Calculated properties

- uncovered amorphous Al2O3 surface, one impact of a neutral 25 eV H atom, perpendicular impact, aimed 0.79 Å laterally from an O atom lying 0.6 Å beneath the top and 0.88 Å from an Al atom 1.2 Å beneath the top, 0 K slab: r2SCAN molecular dynamics (remark: not checked against measurements; the slab is thin for this impact; one trajectory, not a mean; a learned potential made the glass) number of slab bonds that remain broken 0.00
- monoclinic HfO2(-111) after chlorination, with terminal and bridging Cl densities of 2.3 and 6.9 per nm², one impact of a neutral 50 eV Ar atom, along the normal, straight-in line passing 0.48 Å from Cl (z = +1.1 Å) and 1.72 Å from Hf (z = −0.6 Å), z from the top, slab at 0 K: r2SCAN molecular dynamics (remark: not checked against measurements; one trajectory, not a mean) number of the slab's original bonds that stay broken between surviving atoms after relaxing 4, number of bonds formed in the slab between the remaining atoms after relaxation 4
- self-standing graphene sheet, one impact of a neutral 25 eV Ar atom, incident along the normal, aimed at a point 0.1 Å from the middle of the widest gap between the top atoms, trajectory axis 1.32 Å from a surface-top C and 1.36 Å from another surface-top C, slab temperature 0 K: r2SCAN molecular dynamics (remark: not checked against measurements; one trajectory, not a mean) number of slab bonds that remain broken 0.00
- clean Si(100) surface with the p(2×2) buckled-dimer reconstruction, one impact of a neutral 25 eV Ar atom, incident at 55° from the normal, on a line that passes 0.80 Å from Si at the top and 1.31 Å from Si 1.4 Å below the top, slab at 0 K: r2SCAN molecular dynamics (remark: not checked against measurements; not converged with the k-mesh; one trajectory, not a mean) number of the slab's original bonds that stay broken between surviving atoms after relaxing 3, number of bonds formed in the slab between the remaining atoms after relaxation 7
- bare MgO(100), one impact of a neutral 25 eV H atom, incident along the normal, on a line that passes 1.09 Å from O at the top and 1.11 Å from Mg at the top, slab at 0 K: r2SCAN molecular dynamics (remark: not checked against measurements; the slab is thin for this impact; one trajectory, not a mean) number of slab bonds that remain broken 0.00